Relaxed structures from a DFT study of atomic H adsorbed on Si-terminated PtSi(011) (axes b < a < c) precovered with 10.1 F per nm²

They can include metastable forms and reference structures, such as a clean host or a free molecule. Learned potentials proposed many of the starting structures, and made any amorphous part.

A slab (F16HPt48Si48), relaxed in rev-vdW-DF2 with the first 48 atoms held:
113
Lattice="13.2958 0 0 -5.9615 11.8844 0 0 0 22.5" pbc="T T F"
Si 6.135 1.099 6
Si 12.101 1.52 6
Si 1.321 4.07 6
Si 7.286 4.491 6
Si -3.494 7.041 6
Si 2.472 7.462 6
Si 4.988 10.012 6
Si -2.342 10.433 6
Pt 3.877 0.831 6.859
Pt 8.06 2.352 6.859
Pt -0.938 3.802 6.859
Pt 3.245 5.323 6.859
Pt 7.544 6.773 6.859
Pt -1.569 8.294 6.859
Pt 2.729 9.744 6.859
Pt 6.912 11.265 6.859
Pt 10.164 0.376 7.21
Pt 1.167 1.826 7.21
Pt 5.35 3.347 7.21
Pt 9.648 4.797 7.21
Pt 0.535 6.318 7.21
Pt 4.834 7.768 7.21
Pt -4.279 9.289 7.21
Pt 0.019 10.739 7.21
Si 7.906 0.108 8.069
Si 10.422 2.658 8.069
Si 3.091 3.079 8.069
Si 5.607 5.629 8.069
Si -1.723 6.051 8.069
Si 0.793 8.601 8.069
Si 6.758 9.022 8.069
Si -4.021 11.572 8.069
Si 4.608 0.151 9.099
Si 7.124 2.701 9.099
Si -0.206 3.122 9.099
Si 2.31 5.672 9.099
Si 8.275 6.093 9.099
Si -2.505 8.643 9.099
Si 3.461 9.065 9.099
Si 5.977 11.615 9.099
Pt 0.567 0.984 9.958
Pt 4.866 2.433 9.958
Pt 9.049 3.955 9.958
Pt 0.051 5.405 9.958
Pt 4.234 6.926 9.958
Pt 8.533 8.376 9.958
Pt -0.58 9.897 9.958
Pt 3.719 11.347 9.958
Pt 6.959 0.47 10.193
Pt 2.123 3.397 10.229
Pt 6.367 4.918 10.224
Pt -2.71 6.393 10.221
Pt 5.788 9.336 10.245
Pt -3.232 10.903 10.319
Pt 11.145 1.979 10.37
Pt 1.531 7.946 10.382
Si 8.835 1.79 11.104
Si -1.979 4.282 11.125
Si 4.152 4.576 11.1
Si 6.501 7.191 11.082
Si -0.757 7.608 11.104
Si 7.764 10.61 11.061
Si 2.93 1.302 11.169
Si 1.694 10.251 11.18
Si 0.657 4.469 12.158
Si 4.317 10.361 12.195
Si 12.711 1.096 12.254
Si 5.484 1.728 12.261
Si 3.147 7.082 12.27
Si 9.256 7.456 12.255
Si -1.583 10.169 12.333
Pt 9.705 5.141 12.719
Pt 1.383 2.251 12.798
Pt 0.335 11.401 12.817
Pt -4.002 9.841 12.947
Pt 10.289 0.805 13.029
Pt 2.921 4.844 12.999
Pt 6.53 10.73 13.032
Pt 7.741 2.044 13.102
Pt 7.287 6.376 13.145
Pt 0.71 6.771 13.058
Pt -1.843 7.96 13.104
Pt 5.155 8.144 13.066
Pt -1.317 3.386 13.229
Pt 3.599 0.521 13.348
Pt 5.616 3.984 13.319
Pt 2.396 9.3 13.264
Si 7.428 8.685 14.02
Si 8.003 4.189 14.072
H 1.178 1.752 14.29
Si -0.631 5.309 14.472
Si 5.086 6.113 14.543
Si 3.054 11.248 14.513
Si 4.383 2.394 14.673
Si 1.012 8.31 14.911
Si 11.129 2 14.966
Si -3.461 11.064 14.974
F -1.764 6.123 15.296
F 3.665 6.11 15.326
F 7.876 0.078 15.402
F 3.215 3.108 15.517
F -0.267 9.095 15.463
F 0.341 4.777 15.634
F 7.666 8.577 15.599
F 4.086 10.747 15.642
F 8.114 4.211 15.666
F 12.179 1.141 15.803
F 5.397 1.859 15.792
F 6.018 6.281 15.849
F -4.711 11.626 15.789
F 10.04 2.421 16.044
F -2.677 10.178 16.037
F 1.605 7.642 16.225

A slab (F16HPt48Si48), relaxed in rev-vdW-DF2 with the first 48 atoms held:
113
Lattice="13.2958 0 0 -5.9615 11.8844 0 0 0 22.5" pbc="T T F"
Si 6.135 1.099 6
Si 12.101 1.52 6
Si 1.321 4.07 6
Si 7.286 4.491 6
Si -3.494 7.041 6
Si 2.472 7.462 6
Si 4.988 10.012 6
Si -2.342 10.433 6
Pt 3.877 0.831 6.859
Pt 8.06 2.352 6.859
Pt -0.938 3.802 6.859
Pt 3.245 5.323 6.859
Pt 7.544 6.773 6.859
Pt -1.569 8.294 6.859
Pt 2.729 9.744 6.859
Pt 6.912 11.265 6.859
Pt 10.164 0.376 7.21
Pt 1.167 1.826 7.21
Pt 5.35 3.347 7.21
Pt 9.648 4.797 7.21
Pt 0.535 6.318 7.21
Pt 4.834 7.768 7.21
Pt -4.279 9.289 7.21
Pt 0.019 10.739 7.21
Si 7.906 0.108 8.069
Si 10.422 2.658 8.069
Si 3.091 3.079 8.069
Si 5.607 5.629 8.069
Si -1.723 6.051 8.069
Si 0.793 8.601 8.069
Si 6.758 9.022 8.069
Si -4.021 11.572 8.069
Si 4.608 0.151 9.099
Si 7.124 2.701 9.099
Si -0.206 3.122 9.099
Si 2.31 5.672 9.099
Si 8.275 6.093 9.099
Si -2.505 8.643 9.099
Si 3.461 9.065 9.099
Si 5.977 11.615 9.099
Pt 0.567 0.984 9.958
Pt 4.866 2.433 9.958
Pt 9.049 3.955 9.958
Pt 0.051 5.405 9.958
Pt 4.234 6.926 9.958
Pt 8.533 8.376 9.958
Pt -0.58 9.897 9.958
Pt 3.719 11.347 9.958
Pt 6.932 0.441 10.206
Pt 5.798 9.345 10.186
Pt 2.114 3.405 10.253
Pt -2.675 6.413 10.266
Pt 1.538 7.931 10.342
Pt -3.25 10.875 10.251
Pt 11.145 1.983 10.353
Pt 6.374 4.953 10.354
Si 2.849 1.272 11.097
Si 8.871 1.656 11.109
Si -1.939 4.287 11.115
Si 4.081 4.644 11.085
Si -0.777 7.759 11.131
Si 1.7 10.217 11.144
Si 7.817 10.529 11.085
Si 6.55 7.252 11.172
Si -0.58 1.161 12.225
Si 5.601 1.513 12.168
Si 9.17 7.699 12.245
Si 4.309 10.42 12.198
Si 8 4.203 12.283
Si 0.71 4.436 12.265
Si 3.165 7.132 12.275
Pt 0.115 11.12 12.712
Pt 5.119 8.274 12.824
Pt 1.431 2.147 12.94
Pt 9.954 5.459 12.938
Pt 5.601 3.895 13.029
Pt 0.723 6.794 12.96
Pt 6.596 10.825 12.989
Pt 10.324 0.832 13.072
Pt 7.766 2.013 13.097
Pt 2.947 4.939 13.066
Pt 3.641 0.483 13.185
Pt -1.291 3.36 13.205
Pt -1.896 7.958 13.176
Pt 7.3 6.512 13.332
Pt 2.345 9.321 13.273
Pt -3.99 9.963 13.306
Si -1.155 5.684 14.022
Si -1.584 10.15 14.041
Si 4.355 2.438 14.448
H 9.466 5.288 14.449
Si 3.05 11.241 14.509
Si 1.49 0.234 14.553
Si 7.961 8.448 14.626
Si 10.701 2.333 14.932
Si 6.092 5.285 14.953
Si 1.488 7.909 14.978
F 0.054 0.133 15.303
F 7.872 0.18 15.308
F 3.2 3.187 15.301
F 9.404 3.059 15.531
F 6.773 9.15 15.456
F 5.306 1.838 15.588
F -1.089 5.702 15.626
F -1.496 10.175 15.639
F 4.025 10.749 15.684
F 4.853 5.883 15.751
F 2.434 6.964 15.843
F 8.934 7.887 15.776
F 2.373 0.487 15.885
F 0.378 8.369 16.017
F 6.922 4.494 16.062
F 11.367 1.697 16.226

A slab (F16Pt48Si48), relaxed in rev-vdW-DF2 with the first 48 atoms held:
112
Lattice="13.2958 0 0 -5.9615 11.8844 0 0 0 22.5" pbc="T T F"
Si 6.135 1.099 6
Si 12.101 1.52 6
Si 1.321 4.07 6
Si 7.286 4.491 6
Si -3.494 7.041 6
Si 2.472 7.462 6
Si 4.988 10.012 6
Si -2.342 10.433 6
Pt 3.877 0.831 6.859
Pt 8.06 2.352 6.859
Pt -0.938 3.802 6.859
Pt 3.245 5.323 6.859
Pt 7.544 6.773 6.859
Pt -1.569 8.294 6.859
Pt 2.729 9.744 6.859
Pt 6.912 11.265 6.859
Pt 10.164 0.376 7.21
Pt 1.167 1.826 7.21
Pt 5.35 3.347 7.21
Pt 9.648 4.797 7.21
Pt 0.535 6.318 7.21
Pt 4.834 7.768 7.21
Pt -4.279 9.289 7.21
Pt 0.019 10.739 7.21
Si 7.906 0.108 8.069
Si 10.422 2.658 8.069
Si 3.091 3.079 8.069
Si 5.607 5.629 8.069
Si -1.723 6.051 8.069
Si 0.793 8.601 8.069
Si 6.758 9.022 8.069
Si -4.021 11.572 8.069
Si 4.608 0.151 9.099
Si 7.124 2.701 9.099
Si -0.206 3.122 9.099
Si 2.31 5.672 9.099
Si 8.275 6.093 9.099
Si -2.505 8.643 9.099
Si 3.461 9.065 9.099
Si 5.977 11.615 9.099
Pt 0.567 0.984 9.958
Pt 4.866 2.433 9.958
Pt 9.049 3.955 9.958
Pt 0.051 5.405 9.958
Pt 4.234 6.926 9.958
Pt 8.533 8.376 9.958
Pt -0.58 9.897 9.958
Pt 3.719 11.347 9.958
Pt 6.96 0.469 10.186
Pt 2.129 3.407 10.183
Pt 6.368 4.921 10.223
Pt -2.711 6.391 10.22
Pt 5.787 9.337 10.247
Pt -3.233 10.909 10.328
Pt 11.154 1.98 10.378
Pt 1.53 7.941 10.38
Si 8.839 1.787 11.099
Si -1.988 4.281 11.136
Si 4.147 4.576 11.095
Si 6.502 7.193 11.077
Si -0.759 7.608 11.103
Si 7.76 10.616 11.063
Si 2.874 1.315 11.175
Si 1.688 10.248 11.177
Si 0.623 4.474 12.187
Si 4.32 10.373 12.197
Si -0.549 1.138 12.291
Si 5.482 1.73 12.264
Si 3.142 7.09 12.26
Si 9.248 7.462 12.257
Si -1.565 10.173 12.337
Pt 9.681 5.141 12.71
Pt 1.408 2.311 12.803
Pt 0.36 11.41 12.829
Pt 10.281 0.807 13.034
Pt 2.905 4.851 12.99
Pt -4.005 9.85 12.952
Pt 6.536 10.762 13.038
Pt 7.741 2.06 13.098
Pt 7.271 6.384 13.148
Pt 0.701 6.775 13.065
Pt -1.85 7.965 13.101
Pt 5.15 8.161 13.06
Pt -1.346 3.378 13.249
Pt 3.594 0.513 13.324
Pt 5.596 3.994 13.319
Pt 2.393 9.302 13.264
Si 7.421 8.699 14.016
Si 7.983 4.204 14.077
Si -0.641 5.303 14.483
Si 5.084 6.131 14.544
Si 3.055 11.245 14.518
Si 4.289 2.423 14.631
Si 0.998 8.32 14.911
Si 11.113 1.996 14.983
Si -3.524 11.126 14.953
F -1.777 6.133 15.287
F 3.647 6.114 15.298
F 7.882 0.079 15.411
F 3.1 3.138 15.45
F -0.287 9.103 15.459
F 7.653 8.597 15.596
F 4.084 10.734 15.645
F 8.087 4.227 15.671
F 0.323 4.793 15.66
F -4.776 11.721 15.732
F 12.131 1.123 15.84
F 5.271 1.89 15.782
F 5.993 6.304 15.864
F 10.012 2.438 16.042
F -2.736 10.289 16.053
F 1.595 7.667 16.23
